[r2SCAN ΔSCF on r2SCAN+rVV10 geometries] bare (111)-oriented iridium surface, B atom (bonded to 3 H, and to 3 Ir of the surface) of intact adsorbed BH3, coverage 0.98 per nm² (remark: its lab check passed, but had no case like this; at best metastable, as a reacted form is lower): B 1s core-level binding energy relative to EF (calibrated against one experimental peak) = 189.09 eV
[DFT-HSE06] monoclinic Al7BN8 [Cm, monoclinic], Sb_Al, an ordered alloy, on the 4b site with 4 N neighbours at a mean 1.90 Å: upper limit of the stable charge-state range = 2 e
[a collision-limit estimate on ωB97M-V//PBE0-D3(BJ)] the gas-phase reaction [AlMe2F]2 → 2 AlMe2F (remark: not checked against measurements): log10 of the upper-bound first-order rate constant (s⁻¹) in the high-pressure limit at 200 °C = 0.5, log10 of the upper-bound first-order rate constant (s⁻¹) in the high-pressure limit at 300 °C = 4.0, log10 of the upper-bound first-order rate constant (s⁻¹) in the high-pressure limit at 400 °C = 6.4
[ωB97M-V//ωB97X-D3(BJ)] gaseous NiCl2, name: nickel dichloride (remark: not checked against measurements; a ground state's spin is unsure; spin-contaminated): adiabatic ionisation energy = 11.39 eV
[ωB97M-V//ωB97X-D3(BJ)] gas-phase dissociative electron attachment e⁻ + LaCl3(SMe2) → LaCl2(SMe2) + Cl⁻ (remark: not checked against measurements): thermochemical threshold Eth(0 K) = 2.09 eV
[r2SCAN+rVV10] Ca/Zr co-substituted wurtzite AlN with cation-site fractions of 16.7% Ca and 16.7% Zr, (0001) film at 0% biaxial strain, one quasi-random Al32Ca8Zr8N48 cell: volume per cation = 24.35 Å³, c/a lattice parameter ratio = 1.557, ⟨u⟩ = 0.3902, average in-plane stress (positive = tensile, negative = compressive) = 0.0 GPa
[DFT-r2SCAN] Ti substituting for Si at the coincidence interface of C54 TiSi2(001) with Ti-terminated TiN(111), substituting for Si 1.3 Å from the interface plane, one antisite atom per 1.38 nm², matched at 7:19 surface cells, rotated by 4.2°, TiN strained by -3.1% and -3.6%, with a the shortest axis and c the longest (remark: not checked against measurements; an idealized interface, with no sites tried inside the TiN; a lower, rearranged form isn't counted; may not be fully relaxed; the host has moments that may be an artifact; the interface was relaxed in a higher electronic state; the antisite atom relaxes over 1 Å off that site): segregation energy relative to a substitutional site in bulk TiSi2 (negative = favorable segregation) = -0.54 eV
[RPBE//r2SCAN+rVV10] single-silanol-terminated (101) surface of α-cristobalite SiO2 with a hydroxyl density of 4.9 nm⁻², etch step (*O)SiF3 + PF3(g) → *OPF2 + SiF4(g) (PF3 breaking the last Si-O back bond; once the site has reacted with 2 HF), 1.63 nm² cell (remark: not checked against measurements): E_rxn (non-interacting products minus non-interacting reactants) = 0.03 eV
[HSE06-D3(BJ)//r2SCAN+rVV10] OH-terminated α-Al2O3(0001) with a bridging-OH coverage of 15.3 per nm², reaction O-H* + O-AlMe(OiPr)* → (O)2Al(OiPr)* + CH4 (later ligand exchange; following O-H* + AlMe2(OiPr) → O-AlMe(OiPr)* + CH4; the grafted Al is bonded to one O and one OH of the surface), 1.37 nm² cell (remark: not checked against measurements): net reaction energy to the desorbed, separated products = -0.48 eV, reaction energy with products still adsorbed = -0.71 eV, desorption energy of the gaseous product = 0.23 eV
[DFT-PBEsol] charge-compensated Ca-doped tetragonal HfO2 (P42/nmc) with Ca on 3.12% of cation sites and vacancies on 1.56% of O sites, clamped to the polar phase's (111) plane at -2% biaxial strain, in its own lowest orientation, one quasi-random Hf31CaO63 cell (remark: not checked against measurements; the tetragonal cell is distorted, and is tetragonal only on average; the atoms moved further after the cell was relaxed, which leaves some stress): min(apc, bpc, cpc) = 5.103 Å, median of the three pseudocubic lattice parameters = 5.104 Å, longest edge of the pseudocubic cell = 5.240 Å
[HSE06 (partly with r2SCAN force constants) + T-matrix and Boltzmann transport] beta-Ga2O3, Cl_O, threefold (two octahedral Ga neighbors) O site, charge +1, no free-carrier scattering, 1e20 defects/cm³, averaged over directions (remark: the same calculation in r2SCAN missed its lab check on dopants that give free carriers; the defect's scattering is probably a little low): lattice thermal conductivity (T = 300 K, boundary mean free path Λb = 20 nm) = 5.13 W/m·K, lattice thermal conductivity (T = 300 K, boundary mean free path Λb = 100 nm) = 8.07 W/m·K, lattice thermal conductivity (T = 300 K, boundary mean free path Λb = 1000 nm) = 12.1 W/m·K
[DFT-r2SCAN] Re atom dissolved interstitially in amorphous Ti37Al27C36, relaxed from the largest voids, mean over sites (remark: a learned potential made the glass): Re magmom, relaxed site = 0.0 μ_B, shortest interatomic distance from Re after relaxation = 2.18 Å
[HSE06-D3//r2SCAN+rVV10] octafluorocyclobutane adsorbed on fluorinated monoclinic HfO2(-111), with 18.3 F per nm², coverage 0.76 per nm², intact (remark: not checked against measurements; the surface is metastable, as it has a lower form): ΔE_ads (negative means binding) = -0.36 eV
[RPBE ΔSCF on r2SCAN+rVV10 geometries] clean TiN(100) surface, surface Ti atom (bonded to 5 N, and to N of the adsorbate; 0.1 Å below the adsorbate-free surface's top heavy atom) beside intact adsorbed NEt3, coverage 0.86 per nm² (remark: its lab check passed, but had no case like this): XPS chemical shift of Ti 2p3/2 from the substrate component = 0.14 eV
[DFT-HSE06] HfSiO4 [I41/amd], vacancy of Hf, charge -1, spin 1/2, about C1 symmetry, nucleus: Si with 4 O at 1.61 to 1.69 Å, 1.69 Å from the atom with the most spin (remark: this charge is never the stable one; the isotropic part lacks core polarization): ²⁹Si A-tensor principal component of least magnitude = 30.8 MHz, middle principal silicon-29 HFC value by magnitude = 33.5 MHz, largest-magnitude principal value of the ²⁹Si hyperfine tensor = 34.3 MHz
[BEEF-vdW on rescaled rev-vdW-DF2 geometries] Rh in place of one Si atom 0.6 Å below the Si-terminated C54-TiSi2(111) surface, axes a < b < c, Rh relaxes off the site (remark: the same calculation in rev-vdW-DF2 missed its lab check on pure metals; the clean surface is partly reconstructed; metastable, as a structure with a displaced host atom lies lower): substitution energy of Rh for Si relative to bulk Rh and bulk Si = 0.54 eV, segregation energy E_seg with respect to the same type of site at a depth of 4.4 Å (negative if this site is favoured) = 0.01 eV